Computed values

When gaseous ZnH(SMe) (name: hydrido(methanethiolato)zinc) is calculated with G0W0@ωB97X-D3(BJ)//ωB97X-D3(BJ) (remark: not checked against measurements), the binding energy of the occupied level numbered 8 from the HOMO, degenerate sets counted once is 17.5 eV, the binding energy of the occupied level numbered 9 from the HOMO, degenerate sets counted once is 20.2 eV and the binding energy of the occupied level numbered 10 from the HOMO, degenerate sets counted once is 24.0 eV.
We ran G0W0@ωB97X-D3(BJ)//ωB97X-D3(BJ) on gaseous AlMeBr2 (name: dibromo(methyl)aluminium) (remark: not checked against measurements) and found that its binding energy of the occupied level numbered 8 from the HOMO, degenerate sets counted once is 14.6 eV, its binding energy of the occupied level numbered 9 from the HOMO, degenerate sets counted once is 22.7 eV and its binding energy of the occupied level numbered 10 from the HOMO, degenerate sets counted once is 24.1 eV.
We ran G0W0@ωB97X-D3(BJ)//ωB97X-D3(BJ) on gaseous AlMe(OH2) (name: aqua(methyl)aluminium) (remark: not checked against measurements) and found that its binding energy of the occupied level numbered 8 from the HOMO, degenerate sets counted once is 34.0 eV.
We ran G0W0@ωB97X-D3(BJ)//ωB97X-D3(BJ) on gaseous SiOF2 (name: difluorooxosilicon) (remark: not checked against measurements) and found that its binding energy of the occupied level numbered 8 from the HOMO, degenerate sets counted once is 20.9 eV, its binding energy of the occupied level numbered 9 from the HOMO, degenerate sets counted once is 29.7 eV and its binding energy of the occupied level numbered 10 from the HOMO, degenerate sets counted once is 39.3 eV.
When gaseous Ga(GeH3)Cl2 (name: dichloro(germyl)gallium) is calculated with G0W0@ωB97X-D3(BJ)//ωB97X-D3(BJ) (remark: not checked against measurements), the binding energy of the occupied level numbered 8 from the HOMO, degenerate sets counted once is 15.4 eV, the binding energy of the occupied level numbered 9 from the HOMO, degenerate sets counted once is 19.1 eV, the binding energy of the occupied level numbered 10 from the HOMO, degenerate sets counted once is 24.4 eV, the binding energy of the occupied level numbered 11 from the HOMO, degenerate sets counted once is 25.0 eV, the binding energy of the occupied level numbered 12 from the HOMO, degenerate sets counted once is 27.5 eV and the binding energy of the occupied level numbered 13 from the HOMO, degenerate sets counted once is 27.5 eV.
When gaseous MgCl(NEt2) (name: chloro(diethylamido)magnesium) is calculated with G0W0@ωB97X-D3(BJ)//ωB97X-D3(BJ) (remark: not checked against measurements), the binding energy of the occupied level numbered 8 from the HOMO, degenerate sets counted once is 14.1 eV, the binding energy of the occupied level numbered 9 from the HOMO, degenerate sets counted once is 14.8 eV, the binding energy of the occupied level numbered 10 from the HOMO, degenerate sets counted once is 15.5 eV, the binding energy of the occupied level numbered 11 from the HOMO, degenerate sets counted once is 16.1 eV, the binding energy of the occupied level numbered 12 from the HOMO, degenerate sets counted once is 16.2 eV and the binding energy of the occupied level numbered 13 from the HOMO, degenerate sets counted once is 19.2 eV.
We ran G0W0@ωB97X-D3(BJ)//ωB97X-D3(BJ) on gaseous InH3(OMe2) (name: (dimethyl ether)trihydridoindium) (remark: not checked against measurements) and found that its binding energy of the occupied level numbered 8 from the HOMO, degenerate sets counted once is 17.5 eV, its binding energy of the occupied level numbered 9 from the HOMO, degenerate sets counted once is 22.2 eV, its binding energy of the occupied level numbered 10 from the HOMO, degenerate sets counted once is 23.6 eV, its binding energy of the occupied level numbered 11 from the HOMO, degenerate sets counted once is 24.5 eV and its binding energy of the occupied level numbered 12 from the HOMO, degenerate sets counted once is 33.1 eV.
When gaseous Mg(OAc)2 (name: bis(acetato)magnesium) is calculated with G0W0@ωB97X-D3(BJ)//ωB97X-D3(BJ) (remark: not checked against measurements), the binding energy of the occupied level numbered 8 from the HOMO, degenerate sets counted once is 18.6 eV, the binding energy of the occupied level numbered 9 from the HOMO, degenerate sets counted once is 24.3 eV, the binding energy of the occupied level numbered 10 from the HOMO, degenerate sets counted once is 30.3 eV and the binding energy of the occupied level numbered 11 from the HOMO, degenerate sets counted once is 33.4 eV.
We ran G0W0@ωB97X-D3(BJ)//ωB97X-D3(BJ) on gaseous MgCp2 (name: bis(cyclopentadienyl)magnesium) (remark: not checked against measurements) and found that its binding energy of the occupied level numbered 8 from the HOMO, degenerate sets counted once is 17.8 eV, its binding energy of the occupied level numbered 9 from the HOMO, degenerate sets counted once is 22.3 eV and its binding energy of the occupied level numbered 10 from the HOMO, degenerate sets counted once is 26.8 eV.
We ran G0W0@ωB97X-D3(BJ)//ωB97X-D3(BJ) on gaseous Al(iBu)3 (name: triisobutylaluminium (TIBA)) (remark: not checked against measurements) and found that its binding energy of the occupied level numbered 8 from the HOMO, degenerate sets counted once is 14.2 eV, its binding energy of the occupied level numbered 9 from the HOMO, degenerate sets counted once is 14.8 eV, its binding energy of the occupied level numbered 10 from the HOMO, degenerate sets counted once is 15.1 eV, its binding energy of the occupied level numbered 11 from the HOMO, degenerate sets counted once is 15.7 eV, its binding energy of the occupied level numbered 12 from the HOMO, degenerate sets counted once is 18.5 eV and its binding energy of the occupied level numbered 13 from the HOMO, degenerate sets counted once is 21.4 eV.
We ran G0W0@ωB97X-D3(BJ)//ωB97X-D3(BJ) on gaseous ZnEt(NMe2) (name: (dimethylamido)(ethyl)zinc) (remark: not checked against measurements) and found that its binding energy of the occupied level numbered 8 from the HOMO, degenerate sets counted once is 14.5 eV, its binding energy of the occupied level numbered 9 from the HOMO, degenerate sets counted once is 15.0 eV, its binding energy of the occupied level numbered 10 from the HOMO, degenerate sets counted once is 15.0 eV, its binding energy of the occupied level numbered 11 from the HOMO, degenerate sets counted once is 15.2 eV, its binding energy of the occupied level numbered 12 from the HOMO, degenerate sets counted once is 16.6 eV and its binding energy of the occupied level numbered 13 from the HOMO, degenerate sets counted once is 16.6 eV.
We ran G0W0@ωB97X-D3(BJ)//ωB97X-D3(BJ) on gaseous Sb(SiH3)3 (name: tris(silyl)antimony) (remark: not checked against measurements) and found that its binding energy of the occupied level numbered 8 from the HOMO, degenerate sets counted once is 19.3 eV.